First-principles data

* orthorhombic Ag3Rh3Mo2 [Amm2]: MVS density of states within about 0.2 eV of the Fermi energy 0.931 states/eV per atom